First-principles data

Compound & Symmetry & Case & Theory & Remark & Result \\
\hline
Al & Fm-3m, no. 225 & decohesion at a (111) layer of antimony atoms substituting for aluminum, antimony sheet concentration 3.63/nm², equivalent to 1 in every 4 primitive planar cells, neutral supercell, split at an interlayer distance of 2.30 Å & r2SCAN & - & rigid separation energy (rigidly separated, far apart) 1.371 J/m² \\
Co & P63/mmc, no. 194 & decohesion at a (0001) layer of phosphorus atoms substituting for cobalt, phosphorus sheet concentration 4.78/nm², equivalent to 1 in every 4 primitive planar cells, neutral supercell, split at an interlayer distance of 1.98 Å & PBEsol & - & rigid separation energy (at a rigid opening of 0.25 Å) 0.398 J/m²; rigid separation energy (at a rigid opening of 0.45 Å) 0.999 J/m²; rigid separation energy (at a rigid opening of 0.5 Å) 1.161 J/m²; rigid separation energy (at a rigid opening of 0.65 Å) 1.641 J/m²; rigid separation energy (at a rigid opening of 0.9 Å) 2.361 J/m²; rigid separation energy (at a rigid opening of 1.4 Å) 3.374 J/m² \\
Ru & P63/mmc, no. 194 & decohesion at a (0001) layer of calcium atoms substituting for ruthenium, calcium sheet concentration 3.95/nm², equivalent to 1 in every 4 primitive planar cells, neutral supercell, split at an interlayer distance of 2.13 Å & r2SCAN & - & rigid separation energy (at a rigid opening of 2.2 Å) 4.456 J/m²; rigid separation energy (rigidly separated, far apart) 4.946 J/m² \\
TaC & Fm-3m & cleavage on the (110) plane, cut between atomic planes 1.58 Å apart, with Ta and C outermost on both sides & r2SCAN & r2SCAN probably overstates the clean faces' magnetism & rigid separation energy (at a rigid opening of 0.15 Å) 0.232 J/m²; rigid separation energy (at a rigid opening of 0.3 Å) 0.793 J/m²; rigid separation energy (at a rigid opening of 0.45 Å) 1.528 J/m²; rigid separation energy (at a rigid opening of 0.56 Å) 2.110 J/m²; rigid separation energy (at a rigid opening of 0.6 Å) 2.324 J/m²; rigid separation energy (at a rigid opening of 0.8 Å) 3.355 J/m² \\